Formula  Case  Functional  Remark  Result
free-standing α-Al₂O₃(0001) slab (corundum, R-3c) with 7 cation layers  indexed on a 4.8 × 4.8 × 13.0 Å cell, 2×2 cell, bare, doped with 2 N for O and 1 O vacancy per 78 Å² cell, dopants in the outermost cation layer  r²SCAN+rVV10  not checked against measurements  mean change on doping in the bond vectors of cation layer 7 (counted from the face near the dopants) 0.00 Å
freestanding (0001)-oriented film of wurtzite AlN (P63mc, 7 cation layers thick)  p(2×2), +P face capped with 3 OH⁻ and −P face with 3 H⁺, 1 In on Al sites per 33 Å², dopants in the top cation layer of the +P face  r²SCAN+rVV10  not checked against measurements  mean change on doping in the bond vectors of cation layer 7 (counted from the polarization's positive face) 0.00 Å